Simulation summary

formula	symmetry	system	functional	remark	result
Hf₂Si (dihafnium silicide)	#140	Ba_Hf, site fraction 1/16	N12	-	density of states within about 0.4 eV of the Fermi level 0.607 states/eV per atom
La₇Bi₂SbN₂	#139	-	r2SCAN	-	lattice constant a 5.051 Å; lattice constant c 26.97 Å
tetragonal SFMO	#87	(1 0 0) surface, 8.3 Å thick	LDA	doubtful	magnetic moment 0.40 μB per atom
KMgCuS2	P2/c	neutral Cu-on-Mg antisite, 40-atom cell, from the pure elements	LDA	doubtful: it includes the strain energy of another functional's geometry	formation energy 3.06 eV
Ruddlesden–Popper Sr3Ti2O7	I4/mmm	Zr substituting for Ti, 1 in 8	AM05	doubtful: it includes the strain energy of another functional's geometry	substitution energy 0.10 eV
Co₂PdNi	#187	(11-20) surface, 5.1 Å thick	r2SCAN	-	work function 4.43 eV
Zr3S4Se2	P-3m1	neutral Zr vacancy (next to 6 S), 36-atom cell, from the pure elements	r2SCAN+D3(BJ)	-	formation energy 10.04 eV
RhGa₃	#136	(1 0 0) surface, 12.9 Å thick	r2SCAN	-	mean distance to the nearest neighbour 2.437 Å; distance between the film's outermost nuclei 11.74 Å; shortest distance between two atoms 2.350 Å
Cu₂HgGeS₂Se₂	#42	(1 1 0) surface, 11.2 Å thick	LDA	doubtful: it includes the strain energy of another functional's geometry	surface energy 0.73 J/m²
Ta₄CN	#12	neutral Va_Ta (next to 2 C and 1 N), vs. pure elements, 36 atoms/cell	PET-OMat-S (machine-learned potential)	-	formation energy 3.30 eV
BaSiS₃	#12	-	mTASK	-	onset of strong absorption (10 per μm) 5.290 eV; reflectance at 589 nm 11.32 %; refractive index at 589 nm 2.014; extinction coefficient at 589 nm 0.000; refractive index at 193 nm 2.502; extinction coefficient at 193 nm 0.546
InGa₄BP₆	#1	neutral Va_P (site 4 of 6), periodic cell with 24 atoms	PBEsol	doubtful	net spin moment of the cell 0.391 μB; largest spin moment on one atom 0.033 μB